First-principles data

When vacancy-mediated iridium diffusion in cubic tantalum(IV) carbide (space group Fm3̄m) (on Ta's site, paired with a vacancy of Ta) is calculated with r²SCAN (remark: not checked against measurements; activation energies built on it missed their lab check), the Em (3D) is 4.68 eV and the peak energy of the highest impurity–vacancy exchange step, measured from the most strongly bound impurity–vacancy pair is 2.37 eV.